First-principles data

Ir1 Mg1 P1 (#187) | r²SCAN | E_f: -0.59 eV/atom
TiAg2 (Cmcm) | HSE06 (remark: not the ground state; doubtful: it includes the strain energy of another functional's geometry) | E_f: 0.06 eV/atom
AsTeCl (P63mc) | LDA | E_f: -0.43 eV/atom
F2 O3 Sr2 Ti1 (#129) | PBEsol | E_f: -3.44 eV/atom
LiCu2VSe2S2 (P2) | HSE06 | E_f: -0.84 eV/atom
As1 Ga1 In2 P2 (#8) | HSE06 (remark: doubtful: it includes the strain energy of another functional's geometry) | E_f: -0.04 eV/atom
C2 Mg1 N4 Zn1 (#166), superlattice with 1/1 periodicity | PET-OMAD-S (machine-learned potential) | E_f: -0.38 eV/atom
CrCdGaF6 (P312) | PBEsol | E_f: -2.19 eV/atom